DFT results

We ran r2SCAN on H_i near the a-Al2O3/a-InGa3Zn2O8 interface (5.5 Å from interface 2 in a-InGa3Zn2O8, bonded to 1 O for q = +1 and to 2 Ga for q = -1) (remark: one site in one model; one charge is only metastable; the same calculation in HSE06 missed its lab check) and found that its thermodynamic charge-state transition energy (+1/0) measured from the valence band top of amorphous InGa3Zn2O8 is 4.55 eV.
When Al_Ga with added H near the a-HfO2/a-InGa3Zn2O8 interface (1.1 Å from interface 1 on the amorphous InGa3Zn2O8 side) is calculated with HISS (remark: one site in one model; one charge is only metastable; the same calculation in HSE06 missed its lab check), the thermodynamic charge-state transition energy (+1/-1) measured from the valence band top of amorphous InGa3Zn2O8 is 4.72 eV.